With r2SCAN meta-GGA, we obtain for the Sc2BiSe (10-14) surface (space group R-3m, rhombohedral) a surface energy per unit area of 0.5 J m-2.

Calculations on the MgScCrS4 (110) surface (space group Imma, orthorhombic) with r2SCAN meta-GGA (remark: may be polar) yield a surface energy per unit area of 0.8 J m-2.